Calculated properties

## bixbyite indium(III) oxide (Ia-3, cubic), Be_In defect, C1 geometry, q = -1
PBEsol at r2SCAN's lattice results
mean Be–O distance (defect Be to 3 O neighbours): 1.633 Å